First-principles data

## trigonal SrSnSeO<sub>6</sub> [P312, trigonal]
vdW-DF2 results
ΔE<sub>f</sub>: -1.65 eV atom⁻¹

## monoclinic BaSr<sub>3</sub>Mg<sub>2</sub>As<sub>4</sub> [Cm, monoclinic]
r2SCAN results
ΔE<sub>f</sub>: -1.26 eV atom⁻¹